1. MoCu2Ni (P4/mmm): r²SCAN+rVV10 (remark: doubtful: a missing or small moment may come from starting with too little spin, or none) density of electronic states g(E) within roughly 0.2 eV on either side of the Fermi level 1.316 states/eV per atom, ⟨vF⟩ 2.709 10⁵ m/s